oxygen-vacancy–fluorine complex near the interface of an amorphous HfO2 film on amorphous InGaZnO4, distance from interface 1 into the amorphous InGaZnO4: 1.0 Å | DFT-HSE06 (remark: one site in one model; shallow levels aren't counted; includes a wider rearrangement of the stack) | stable defect charge from VBM to CBM of amorphous InGaZnO4: 1 e
V_O near the a-Al2O3/a-InGaZnO4 interface, distance from interface 2 into the amorphous InGaZnO4: 1.6 Å | DFT-HSE06 (remark: one site in one model; shallow levels aren't counted; includes a wider rearrangement of the stack; a lower structure may be missing) | stable defect charge from VBM to CBM of amorphous InGaZnO4: 2 e
H interstitial near the amorphous SiO2/amorphous InGaZnO4 interface, 4.0 Å from interface 2 in a-InGaZnO4, bonded to 1 O for q = +1 and to 1 Ga for q = -1 | TASK (remark: one site in one model; shallow levels aren't counted; its depth differs with its charge) | stable defect charge from VBM to CBM of amorphous InGaZnO4: 1 e